Relaxed structures from a DFT study of In on Al's site at the Al core of the 30° Shockley partial in AlAs (F-43m)

They can include metastable forms and reference structures, such as a clean host or a free molecule. Learned potentials proposed many of the starting structures, and made any amorphous part.

The defect in the dipole's cell (Al287As288In), relaxed in r2SCAN:
576
Lattice="21.4726 -19.6914 0.9582 20.3661 19.6914 -0.876 0 0 16.0645" pbc="T T T"
As 12.513 9.419 -0.375
Al 14.852 10.224 -0.25
Al 28.767 10.238 -0.312
As 17.217 6.141 -0.205
As 24.185 6.131 -0.174
Al 26.498 6.945 -0.229
Al 19.542 6.952 -0.172
As 19.514 9.409 -0.186
As 26.464 9.402 -0.233
Al 21.835 10.223 -0.181
As 14.881 12.684 -0.222
Al 17.212 13.508 -0.151
Al 24.149 13.498 -0.176
Al 17.286 3.687 -0.138
Al 24.256 3.673 -0.117
As 21.835 12.682 -0.145
As 17.28 15.967 -0.062
As 24.172 15.958 -0.1
Al 15.237 0.417 0.038
Al 22.064 0.399 0.029
Al 19.611 16.805 -0.04
As 12.993 -0.46 0.126
Al 26.901 -2.866 0.227
Al 13.014 -2.923 0.281
As 29.339 -6.955 0.385
As 31.688 -3.603 0.376
Al 10.743 -6.308 0.466
Al 31.669 -6.086 0.478
As 10.778 -3.896 0.471
As 8.4 -7.012 0.594
Al 6.102 -2.899 0.711
Al 34.045 -2.824 0.827
As 6.153 -0.426 0.851
Al 3.914 0.446 0.958
As 41.296 -0.424 1.069
Al 38.999 0.411 1.135
As 34.211 -0.376 1.218
As 4.238 2.889 1.207
Al 6.597 3.689 1.273
As 6.654 6.149 1.374
Al 34.546 3.75 1.476
As 34.585 6.2 1.512
As 32.237 3.024 1.641
Al 9 6.937 1.555
Al 11.347 10.266 1.611
As 11.44 2.821 1.665
As 13.707 6.14 1.709
Al 29.948 7.021 1.667
As 29.934 9.465 1.682
As 9.598 -0.614 1.756
Al 13.763 3.681 1.784
Al 27.719 3.684 1.834
As 20.706 6.133 1.843
As 27.66 6.146 1.775
Al 23.024 6.947 1.833
Al 16.04 6.953 1.791
As 16.024 9.411 1.769
As 22.992 9.404 1.823
Al 18.352 10.227 1.821
Al 25.307 10.218 1.783
As 25.299 12.675 1.815
As 30.077 -0.429 1.929
As 18.456 2.861 1.892
As 25.416 2.858 1.898
Al 20.775 3.676 1.904
As 18.367 12.687 1.858
Al 20.689 13.508 1.874
Al 23.062 16.804 1.937
As 23.243 -0.423 2.043
Al 25.547 0.401 2.013
As 20.744 15.968 1.96
As 16.302 -0.414 2.101
Al 11.787 0.406 2.054
Al 18.605 0.409 2.054
As 18.766 -16.816 2.209
Al 21.078 -15.985 2.17
As 21.145 -13.525 2.248
As 21.076 -3.693 2.181
Al 16.437 -2.871 2.211
Al 23.393 -2.877 2.185
Al 16.527 -12.69 2.307
Al 23.467 -12.706 2.256
As 16.53 -10.234 2.333
As 23.491 -10.246 2.283
Al 18.844 -9.421 2.286
Al 25.818 -9.431 2.326
As 18.82 -6.964 2.269
As 25.81 -6.971 2.298
Al 21.137 -6.149 2.251
As 14.138 -3.705 2.309
As 28.095 -3.69 2.275
Al 30.418 -2.832 2.311
Al 32.212 0.67 2.299
Al 14.18 -6.165 2.352
Al 28.139 -6.148 2.368
Al 9.564 -3.015 2.397
As 30.496 -10.277 2.47
Al 11.893 -9.449 2.467
As 11.879 -7 2.498
As 32.84 -6.947 2.516
Al 7.239 -6.204 2.613
Al 35.185 -6.16 2.729
As 7.254 -3.753 2.669
Al 7.503 0.417 2.736
As 35.242 -3.699 2.815
Al 37.597 -2.886 2.909
As 2.852 -0.423 2.976
Al 0.562 0.42 3.035
As 37.823 -0.431 3.112
Al 35.52 0.372 3.207
As 7.82 2.827 3.266
As 35.667 2.855 3.444
Al 33.431 6.996 3.541
Al 10.189 3.594 3.606
As 10.182 6.077 3.592
As 12.514 9.417 3.642
Al 31.142 3.825 3.68
As 31.1 6.26 3.665
Al 12.512 6.942 3.695
Al 28.775 10.252 3.703
As 14.942 2.858 3.832
As 28.886 2.86 3.829
As 17.212 6.132 3.813
As 24.189 6.136 3.84
Al 19.538 6.948 3.845
Al 26.499 6.959 3.785
As 19.516 9.407 3.83
As 26.469 9.417 3.782
Al 14.849 10.233 3.764
Al 21.837 10.225 3.836
As 14.871 12.698 3.79
Al 24.164 13.508 3.84
As 21.944 2.858 3.921
Al 17.276 3.675 3.882
Al 24.253 3.678 3.897
As 21.848 12.687 3.87
Al 17.204 13.51 3.867
As 24.22 15.974 3.914
As 26.685 -0.421 4.049
Al 22.085 0.403 4.038
Al 28.99 0.382 3.971
As 17.262 15.97 3.96
Al 19.593 16.803 3.978
As 19.788 -0.42 4.055
Al 15.081 0.41 4.077
As 22.227 -16.81 4.172
Al 17.603 -15.994 4.23
Al 24.555 -15.98 4.181
As 17.605 -3.696 4.214
As 24.573 -3.697 4.215
Al 19.911 -2.875 4.181
Al 26.895 -2.868 4.25
As 12.745 -0.427 4.191
As 17.669 -13.528 4.3
As 24.628 -13.521 4.267
Al 19.983 -12.705 4.263
Al 26.961 -12.706 4.331
As 20 -10.244 4.292
As 26.996 -10.241 4.347
Al 22.321 -9.426 4.288
As 15.352 -6.974 4.343
As 22.305 -6.967 4.268
Al 17.661 -6.153 4.279
Al 24.63 -6.154 4.292
Al 12.956 -2.882 4.302
As 13.068 -10.253 4.442
Al 15.374 -9.429 4.353
As 29.345 -6.946 4.4
As 31.707 -3.588 4.385
Al 29.332 -9.422 4.453
Al 10.688 -6.147 4.49
Al 31.676 -6.077 4.49
As 10.644 -3.656 4.502
As 8.392 -6.987 4.611
Al 6.175 -2.897 4.723
Al 34.087 -2.852 4.828
As 6.443 -0.431 4.817
Al 4.103 0.415 4.943
Al 32.285 0.668 4.889
As 41.222 -0.424 5.092
Al 38.926 0.413 5.159
As 4.27 2.872 5.214
As 34.426 -0.443 5.252
Al 6.616 3.679 5.272
As 6.665 6.143 5.378
Al 34.57 3.755 5.476
As 34.593 6.203 5.531
Al 9.005 6.938 5.564
Al 11.347 10.269 5.625
As 11.396 2.791 5.706
As 32.282 2.999 5.658
As 13.694 6.121 5.729
Al 29.945 7.021 5.687
As 29.933 9.464 5.697
Al 13.74 3.656 5.81
Al 27.711 3.687 5.82
As 27.656 6.148 5.785
Al 16.031 6.944 5.806
Al 23.025 6.946 5.849
As 16.02 9.405 5.78
As 22.991 9.403 5.84
Al 18.349 10.223 5.835
Al 25.305 10.214 5.801
As 25.293 12.669 5.837
As 18.461 2.861 5.906
As 25.409 2.86 5.909
Al 20.778 3.677 5.92
As 20.708 6.133 5.859
As 18.368 12.684 5.868
Al 20.691 13.508 5.885
Al 23.067 16.809 5.937
As 30.279 -0.362 5.966
Al 18.618 0.408 6.038
Al 25.521 0.402 6.034
As 20.749 15.969 5.964
As 16.321 -0.422 6.054
As 23.225 -0.425 6.066
As 18.749 -16.815 6.224
Al 21.066 -15.983 6.187
As 21.074 -3.693 6.204
Al 16.437 -2.877 6.21
Al 23.39 -2.878 6.204
As 21.14 -13.523 6.264
Al 16.533 -12.686 6.324
Al 23.462 -12.698 6.273
As 23.492 -10.238 6.299
Al 18.845 -9.42 6.305
Al 25.821 -9.422 6.344
As 18.82 -6.963 6.291
As 25.82 -6.959 6.314
Al 21.136 -6.15 6.271
As 14.139 -3.714 6.286
As 28.123 -3.667 6.286
Al 30.452 -2.793 6.321
Al 11.656 0.392 6.273
As 16.532 -10.231 6.355
Al 11.892 -9.455 6.449
As 11.881 -7.008 6.444
Al 14.183 -6.171 6.351
Al 28.151 -6.131 6.384
As 30.498 -10.276 6.483
As 32.838 -6.944 6.532
Al 7.233 -6.214 6.643
Al 9.536 -3.01 6.635
As 7.23 -3.768 6.724
Al 35.182 -6.16 6.754
As 35.233 -3.699 6.853
Al 37.585 -2.88 6.936
As 2.88 -0.415 6.917
Al 0.583 0.421 6.997
Al 7.369 0.442 6.96
As 37.785 -0.422 7.168
As 9.54 -0.604 7.258
Al 35.488 0.434 7.284
As 7.781 2.862 7.303
As 35.669 2.892 7.47
Al 10.166 3.612 7.636
As 10.174 6.09 7.61
Al 33.426 7.005 7.555
Al 31.117 3.77 7.661
As 31.108 6.219 7.667
Al 12.508 6.946 7.711
As 12.513 9.42 7.657
Al 28.765 10.24 7.718
As 14.965 2.86 7.845
As 28.852 2.885 7.834
As 17.217 6.142 7.828
Al 26.497 6.945 7.803
As 19.514 9.409 7.847
As 26.464 9.403 7.799
Al 14.852 10.227 7.778
As 14.88 12.688 7.802
Al 29.015 0.433 7.91
As 21.943 2.855 7.94
Al 17.285 3.687 7.894
Al 24.255 3.675 7.915
As 24.184 6.131 7.858
Al 19.542 6.952 7.861
Al 21.834 10.224 7.852
As 21.834 12.682 7.888
Al 17.212 13.508 7.879
Al 24.148 13.499 7.857
As 24.171 15.958 7.934
As 26.716 -0.413 8.031
As 17.28 15.968 7.967
Al 19.612 16.805 7.99
As 19.753 -0.417 8.078
Al 15.237 0.417 8.071
Al 22.061 0.399 8.059
As 22.232 -16.81 8.177
Al 24.562 -15.982 8.184
As 17.587 -3.69 8.232
As 24.583 -3.691 8.228
Al 19.898 -2.872 8.197
As 12.992 -0.46 8.159
Al 17.612 -15.986 8.253
As 17.672 -13.523 8.319
As 24.631 -13.523 8.273
Al 19.986 -12.703 8.281
Al 26.966 -12.716 8.34
As 20.005 -10.242 8.308
Al 22.324 -9.424 8.305
As 22.311 -6.965 8.283
Al 17.649 -6.149 8.297
Al 24.635 -6.149 8.307
Al 13.014 -2.923 8.313
Al 26.907 -2.862 8.258
As 26.997 -10.249 8.361
Al 15.363 -9.424 8.37
As 15.336 -6.966 8.362
As 29.342 -6.95 8.417
As 31.694 -3.598 8.405
As 13.048 -10.23 8.459
Al 29.331 -9.427 8.467
Al 10.743 -6.308 8.498
Al 31.672 -6.083 8.508
As 10.778 -3.896 8.503
As 8.399 -7.01 8.626
Al 6.102 -2.898 8.745
Al 34.052 -2.833 8.854
As 6.152 -0.425 8.883
Al 3.913 0.446 8.99
As 41.298 -0.423 9.091
Al 39.003 0.414 9.149
As 34.249 -0.387 9.242
As 4.237 2.889 9.239
Al 6.597 3.689 9.305
As 6.654 6.149 9.406
Al 34.552 3.749 9.506
As 34.585 6.199 9.544
Al 9 6.937 9.587
Al 11.346 10.267 9.643
As 11.44 2.821 9.697
As 32.236 3.041 9.665
As 13.707 6.14 9.741
Al 29.949 7.017 9.686
As 29.935 9.462 9.707
As 9.598 -0.614 9.79
Al 13.763 3.682 9.816
As 27.661 6.142 9.804
Al 16.039 6.954 9.823
As 16.023 9.414 9.799
Al 25.307 10.218 9.816
As 25.298 12.675 9.848
As 30.066 -0.433 9.946
As 18.456 2.861 9.924
As 25.419 2.858 9.928
Al 20.775 3.676 9.936
Al 27.724 3.679 9.866
As 20.706 6.133 9.876
Al 23.024 6.947 9.867
As 22.992 9.405 9.856
Al 18.351 10.229 9.854
As 18.365 12.689 9.89
Al 20.688 13.509 9.906
Al 25.548 0.401 10.033
As 20.741 15.97 9.993
Al 23.059 16.804 9.969
As 16.302 -0.414 10.134
As 23.244 -0.423 10.068
Al 11.787 0.406 10.087
Al 18.606 0.409 10.086
As 18.763 -16.814 10.239
Al 21.077 -15.984 10.201
As 21.076 -3.692 10.213
Al 16.437 -2.871 10.242
Al 23.394 -2.877 10.216
Al 32.217 0.664 10.181
As 21.145 -13.524 10.279
Al 16.528 -12.689 10.34
Al 23.467 -12.706 10.287
As 23.492 -10.245 10.315
Al 18.844 -9.421 10.318
As 18.821 -6.964 10.301
As 25.812 -6.969 10.33
Al 21.137 -6.149 10.283
As 14.138 -3.706 10.341
As 28.099 -3.688 10.307
Al 30.425 -2.835 10.343
As 16.53 -10.234 10.365
Al 25.819 -9.43 10.359
Al 14.18 -6.165 10.383
Al 28.14 -6.147 10.402
Al 9.564 -3.015 10.43
As 30.496 -10.277 10.501
Al 11.893 -9.45 10.497
As 11.879 -7.001 10.529
As 32.84 -6.946 10.549
Al 7.239 -6.204 10.646
As 7.254 -3.753 10.701
Al 35.188 -6.168 10.757
As 35.248 -3.711 10.84
Al 7.502 0.417 10.77
Al 37.599 -2.886 10.941
As 2.848 -0.422 11.007
As 37.854 -0.432 11.129
Al 0.557 0.42 11.065
Al 35.559 0.372 11.235
As 7.819 2.827 11.298
As 35.663 2.856 11.48
Al 10.188 3.594 11.638
As 10.182 6.077 11.624
Al 33.433 6.999 11.574
Al 31.137 3.842 11.717
As 31.098 6.273 11.688
Al 12.511 6.942 11.727
As 12.513 9.417 11.674
Al 28.777 10.248 11.733
As 17.212 6.133 11.845
Al 26.502 6.957 11.816
As 26.471 9.415 11.813
Al 14.849 10.233 11.797
As 14.869 12.696 11.825
As 14.943 2.858 11.864
As 28.889 2.854 11.864
Al 17.276 3.675 11.914
Al 24.255 3.676 11.928
As 24.191 6.135 11.872
Al 19.538 6.949 11.878
As 19.515 9.408 11.863
Al 21.837 10.226 11.868
As 21.846 12.688 11.902
Al 17.202 13.511 11.9
Al 24.163 13.509 11.872
As 24.219 15.974 11.947
Al 28.97 0.373 12.003
As 21.946 2.857 11.953
As 17.258 15.972 11.995
Al 19.589 16.804 12.012
As 19.791 -0.42 12.086
As 26.668 -0.427 12.071
Al 15.082 0.41 12.109
Al 22.089 0.402 12.068
As 22.224 -16.81 12.203
Al 24.553 -15.981 12.213
As 17.606 -3.695 12.246
As 24.57 -3.7 12.246
Al 19.912 -2.874 12.212
As 12.745 -0.427 12.223
Al 17.6 -15.995 12.263
As 17.67 -13.528 12.333
As 24.628 -13.522 12.299
Al 19.984 -12.706 12.295
As 20 -10.244 12.324
Al 22.321 -9.428 12.319
As 22.304 -6.969 12.299
Al 17.661 -6.152 12.311
Al 24.628 -6.157 12.324
Al 12.956 -2.882 12.334
Al 26.892 -2.873 12.282
Al 26.96 -12.707 12.363
As 26.996 -10.242 12.38
Al 15.375 -9.426 12.385
As 15.353 -6.973 12.375
As 29.345 -6.948 12.433
As 31.71 -3.583 12.424
As 13.069 -10.25 12.474
Al 29.331 -9.424 12.485
Al 10.688 -6.148 12.522
Al 31.675 -6.074 12.523
As 10.644 -3.656 12.534
As 8.393 -6.99 12.641
Al 6.174 -2.897 12.755
As 6.439 -0.431 12.849
In 32.301 0.635 12.836
Al 34.109 -2.884 12.867
Al 4.099 0.414 12.976
As 41.221 -0.423 13.127
Al 38.925 0.412 13.198
As 4.268 2.871 13.246
As 34.587 -0.52 13.288
Al 6.614 3.678 13.304
As 6.663 6.142 13.41
Al 34.579 3.778 13.517
As 34.605 6.223 13.564
Al 9.004 6.937 13.596
As 11.396 2.791 13.738
As 32.281 3.103 13.712
Al 29.947 7.02 13.721
As 29.934 9.464 13.73
Al 11.345 10.267 13.657
Al 13.74 3.656 13.842
As 13.694 6.121 13.761
As 27.658 6.146 13.817
Al 16.031 6.944 13.838
As 16.019 9.406 13.813
Al 25.306 10.213 13.832
As 18.462 2.861 13.937
As 25.41 2.858 13.941
Al 27.713 3.685 13.854
As 20.709 6.132 13.891
Al 23.026 6.945 13.88
As 22.992 9.402 13.871
Al 18.349 10.224 13.868
As 18.367 12.685 13.901
As 25.293 12.669 13.869
Al 20.69 13.508 13.917
As 30.177 -0.412 14.024
Al 20.78 3.676 13.951
As 20.747 15.97 13.997
Al 23.065 16.809 13.969
As 16.323 -0.421 14.086
As 23.226 -0.425 14.099
Al 18.62 0.408 14.07
Al 25.523 0.4 14.068
Al 21.064 -15.985 14.219
As 21.074 -3.693 14.236
Al 16.437 -2.877 14.242
Al 23.39 -2.878 14.236
As 18.746 -16.816 14.257
As 21.138 -13.525 14.296
Al 23.46 -12.701 14.305
As 23.488 -10.242 14.331
Al 18.849 -9.416 14.338
As 18.821 -6.96 14.323
As 25.811 -6.97 14.346
Al 21.137 -6.149 14.303
As 14.14 -3.713 14.318
As 28.105 -3.689 14.32
Al 11.656 0.391 14.305
Al 16.542 -12.675 14.357
As 16.537 -10.222 14.387
Al 25.817 -9.429 14.377
Al 14.184 -6.17 14.383
Al 28.14 -6.147 14.417
Al 30.43 -2.82 14.362
As 30.496 -10.278 14.515
Al 11.893 -9.454 14.481
As 11.882 -7.007 14.476
As 32.835 -6.947 14.565
Al 7.234 -6.217 14.674
Al 9.536 -3.011 14.667
Al 35.182 -6.173 14.795
As 7.231 -3.77 14.756
As 35.233 -3.718 14.905
Al 37.579 -2.879 14.975
As 2.876 -0.415 14.951
Al 0.578 0.42 15.034
Al 7.369 0.442 14.992
As 37.794 -0.421 15.218
As 9.54 -0.605 15.289
Al 35.495 0.434 15.346
As 7.781 2.861 15.336
As 35.67 2.894 15.507
As 10.173 6.09 15.642
Al 33.425 7.009 15.589
Al 10.166 3.612 15.669
Al 31.108 3.786 15.722
As 31.104 6.234 15.713
Al 12.508 6.945 15.743
As 14.965 2.86 15.876
As 28.849 2.885 15.871
Al 28.996 0.432 15.973
As 21.944 2.855 15.972
As 19.755 -0.417 16.111
As 26.701 -0.417 16.076
As 22.23 -16.811 16.21
Al 24.561 -15.984 16.216
Al 19.899 -2.872 16.23
Al 17.612 -15.987 16.288
As 24.63 -13.524 16.306
Al 19.986 -12.703 16.315
As 20.005 -10.242 16.341
Al 22.324 -9.426 16.338
As 22.309 -6.967 16.316
Al 24.632 -6.152 16.34
Al 17.65 -6.147 16.329
As 17.588 -3.689 16.265
As 24.578 -3.694 16.262
As 17.674 -13.523 16.352
Al 26.965 -12.718 16.372
As 26.995 -10.251 16.394
Al 15.364 -9.422 16.403
As 15.337 -6.964 16.395
As 13.048 -10.227 16.492
Al 29.329 -9.43 16.501
